First-principles data

RPBE run on monoclinic AsK3S11Ta2 (Cc) (remark: it relaxed far from the starting structure) finished: lattice constant a = 14.864 Å, lattice constant b = 14.390 Å, lattice constant c = 10.195 Å, cell angle β = 99.12 degrees